First-principles data

| crystal | space group | method | result |
|---|---|---|---|
| LaTiTaIr2 | I-4m2 | r²SCAN | average net Bader charge per La atom 1.50 e; average net Bader charge per Ti atom 1.39 e; average net Bader charge per Ta atom 1.14 e; average net Bader charge per Ir atom -2.02 e |
| Sn₄Zr₃Y₂ | No. 14 | r²SCAN | average net Bader charge per Y atom 1.56 e; average net Bader charge per Zr atom 1.15 e; average net Bader charge per Sn atom -1.65 e |
| Cu₄HfY₂Ge₄ | No. 71 | r²SCAN | average net Bader charge per Y atom 1.65 e; average net Bader charge per Hf atom 1.57 e; average net Bader charge per Cu atom -0.24 e; average net Bader charge per Ge atom -0.97 e |
| dhcp lanthanum | - | r²SCAN | average net Bader charge per La atom 0.00 e |
| MnNa₂Cl₆ | No. 148 | r2SCAN+U+rVV10 | average net Bader charge per Na atom 0.89 e; average net Bader charge per Mn atom 1.66 e; average net Bader charge per Cl atom -0.57 e |
| NiSc | No. 221 | r²SCAN | average net Bader charge per Sc atom 1.48 e; average net Bader charge per Ni atom -1.48 e |
| h-yttrium orthoferrite | No. 185 | r2SCAN+U | average net Bader charge per Y atom 2.24 e; average net Bader charge per Fe atom 1.87 e; average net Bader charge per O atom -1.37 e |
| Sc₂K₃SbTe₆ | No. 12 | r2SCAN+rVV10 | average net Bader charge per K atom 0.78 e; average net Bader charge per Sc atom 1.72 e; average net Bader charge per Sb atom 0.76 e; average net Bader charge per Te atom -1.09 e |
| AuNb₃Ta₄ | No. 47 | r²SCAN | average net Bader charge per Ta atom 0.28 e; average net Bader charge per Nb atom 0.14 e; average net Bader charge per Au atom -1.55 e |
| AgGa2Al9 | P4/mmm | r²SCAN | average net Bader charge per Ag atom -0.83 e; average net Bader charge per Ga atom -0.54 e; average net Bader charge per Al atom 0.21 e |
| C19H18N2O | P-1 | r2SCAN+rVV10 | average net Bader charge per C atom 0.15 e; average net Bader charge per H atom 0.05 e; average net Bader charge per O atom -1.16 e; average net Bader charge per N atom -1.29 e |
| MgTiPt4Zn2 | P4/mmm | r²SCAN | average net Bader charge per Mg atom 1.64 e; average net Bader charge per Ti atom 1.65 e; average net Bader charge per Pt atom -1.10 e; average net Bader charge per Zn atom 0.55 e |
| Mg6ZnGa5 | Cmmm | r²SCAN | average net Bader charge per Mg atom 1.52 e; average net Bader charge per Zn atom -1.28 e; average net Bader charge per Ga atom -1.56 e |
| MoTa₃Ca₃N₈ | No. 166 | r²SCAN | average net Bader charge per Ca atom 1.44 e; average net Bader charge per Ta atom 2.51 e; average net Bader charge per Mo atom 1.81 e; average net Bader charge per N atom -1.70 e |
| KAmGeS4 | P21 | r2SCAN+rVV10 | average net Bader charge per K atom 0.85 e; average net Bader charge per Am atom 1.81 e; average net Bader charge per Ge atom 1.40 e; average net Bader charge per S atom -1.02 e |
| FeGa3 | P42/mnm | r²SCAN | average net Bader charge per Fe atom -0.48 e; average net Bader charge per Ga atom 0.16 e |
| ordered RbI₀.₂₅Br₀.₇₅ | No. 139 | r2SCAN+rVV10 | average net Bader charge per Rb atom 0.83 e; average net Bader charge per I atom -0.80 e; average net Bader charge per Br atom -0.84 e |
| RhLi₄H₅ | No. 139 | r²SCAN | average net Bader charge per Li atom 0.86 e; average net Bader charge per Rh atom -0.33 e; average net Bader charge per H atom -0.62 e |
| Al₃Pd₃ZrY₂ | No. 38 | r²SCAN | average net Bader charge per Y atom 1.66 e; average net Bader charge per Zr atom 1.58 e; average net Bader charge per Pd atom -2.39 e; average net Bader charge per Al atom 0.76 e |
| Rh₄CoLa₂P₃ | No. 115 | r²SCAN | average net Bader charge per La atom 1.58 e; average net Bader charge per Co atom 0.26 e; average net Bader charge per Rh atom -0.47 e; average net Bader charge per P atom -0.52 e |
| V₄SiC₃ | No. 194 | r²SCAN | average net Bader charge per V atom 1.43 e; average net Bader charge per Si atom -0.76 e; average net Bader charge per C atom -1.65 e |
| K₄CoP₂O₈ | No. 12 | r2SCAN+U | average net Bader charge per K atom 0.86 e; average net Bader charge per Co atom 1.42 e; average net Bader charge per P atom 3.84 e; average net Bader charge per O atom -1.57 e |
| beryl (Be₃Al₂Si₆O₁₈) | - | r²SCAN | average net Bader charge per Be atom 1.77 e; average net Bader charge per Al atom 2.61 e; average net Bader charge per Si atom 3.36 e; average net Bader charge per O atom -1.71 e |
| Cs4Mn2PdF12 | I41/amd | r2SCAN+U | average net Bader charge per Cs atom 0.93 e; average net Bader charge per Mn atom 2.01 e; average net Bader charge per Pd atom 1.12 e; average net Bader charge per F atom -0.74 e |